Simulation summary

According to HSE, Li3Nb4 (P6/mmm) (remark: without LO-TO splitting) has a highest phonon wavenumber at q = 0 (without LO–TO splitting) of 583 cm⁻¹. According to LDA, wurtzite BeO (P63mc) (+1.5% biaxial strain in (11-20), no Poisson relaxation) has a computed band gap Eg of 7.38 eV. As measured, unstrained BeO (P63mc) has a band gap of 10.6 eV. According to r²SCAN+D3(BJ)-ATM, TaLa2NaS6 (R3) has a computed band gap Eg of 2.02 eV. According to GGA-PBEsol, ScPt2Zn (P4/mmm) has a cell volume per atom of 15.6 Å³/atom. According to r²SCAN+rVV10, NbHf (Fd-3m) has a density of states N(E) averaged over approximately EF ± 0.2 eV of 1.541 states/eV per atom and an average band velocity magnitude at EF of 4.320 10⁵ m/s. At the r²SCAN level, In2Au2MgBa (P-3m1) shows a mass per unit volume of 8.366 g cm⁻³, an average nearest-neighbour interatomic distance of 2.949 Å, a cell parameter a of 4.736 Å, a lattice constant c of 8.022 Å and a mean distance between the barium site and the 14 closest atoms of 3.771 Å. At the r²SCAN level, Ga4CN2O (I-42m) (remark: without LO-TO splitting) shows a highest phonon wavenumber at q = 0 (without LO–TO splitting) of 781 cm⁻¹. At the PET-MAD-S 1.6 (machine-learned potential) level, SnCa2O4 (Pbam) (remark: without LO-TO splitting) shows a highest phonon wavenumber at q = 0 (without LO–TO splitting) of 609 cm⁻¹.